First-principles data

Ni2AsI [No. 160], under 1 GPa by r2SCAN+rVV10 => lattice constant a 3.677 Å, lattice constant c 20.06 Å, density 6.769 g/cm³, mean distance to the nearest neighbour 2.354 Å, shortest distance from As to its first shell of neighbours 2.306 Å, longest distance from As to its first shell of neighbours 2.307 Å
WCu7 [Fm-3m] by GGA-PBEsol => Poisson's ratio (Hill average) 0.351, longitudinal speed of sound in a polycrystal 4.901 km/s, transverse speed of sound in a polycrystal 2.349 km/s, elastic Debye temperature 342.3 K